{"compound": "amorphous Ga30Ge27Te35Se8", "method": "r2SCAN+rVV10", "remark": "a learned potential made the glass", "material density [g/cc]": 5.290, "Young's modulus of elasticity [GPa]": 42.0, "CN_avg": 3.46, "mean bond distance [angstrom]": 2.599, "formation energy per atom (E_form) [eV per atom]": -0.155}
{"compound": "Ta-Al-Te-O glass (cation ratio Ta:Al:Te = 61:30:9)", "method": "r2SCAN with HSE06's shift", "remark": "a learned potential made the glass", "calculated Tauc gap energy ET [eV]": 4.63, "real part of the refractive index at 633 nm": 1.976}